Simulation summary

- CoScCa<sub>3</sub>O<sub>6</sub> in R-3c, Ir dopant on a Co site, 1 out of 4: r2SCAN meta-GGA substitutional energy 1.9 eV
- AlNbZrC in P-6m2: SevenNet-l3i5 (machine-learned potential) G<sub>H</sub> 67.71 GPa, VRH-averaged elastic modulus E 174.6 GPa, elastic modulus C<sub>11</sub> 229.1 GPa, elastic modulus C<sub>12</sub> 89.79 GPa, elastic modulus C<sub>13</sub> 99.35 GPa, elastic modulus C<sub>33</sub> 207.3 GPa
- CuAgBaAs<sub>2</sub> in P4/nmm: r²SCAN+SOC near-Fermi-level density of states (DOS, window half-width ≈ 0.4 eV) 0.381 states/eV per atom
- Bi<sub>3</sub>Ba<sub>7</sub>O<sub>2</sub> in I4/mmm: MS1 near-Fermi-level density of states (DOS, window half-width ≈ 0.4 eV) 0.449 states/eV per atom
- Ti<sub>2</sub>NiO<sub>5</sub> in Cmcm, (001) slab, 9.8 Å thick film: r²SCAN+rVV10 IP 5.2 eV
- ScY<sub>2</sub>H<sub>3</sub>I<sub>6</sub> in Cm: rVV10 enthalpy of formation -1.4 eV atom⁻¹
- Pb6S2Te3Se in C2: r2SCAN meta-GGA (remark: doubtful) electron band mass 0.17 m_e
- AgPtZr<sub>4</sub> in P4/mmm: PET-MAD-S 1.6 (machine-learned potential) elastic modulus C<sub>44</sub> 62.87 GPa, Poisson's ratio (Voigt–Reuss–Hill average) 0.332, longitudinal acoustic velocity (polycrystalline average) 4.174 km s⁻¹, polycrystalline shear wave velocity 2.092 km s⁻¹, elastic Debye temperature θ<sub>D</sub> 254.2 K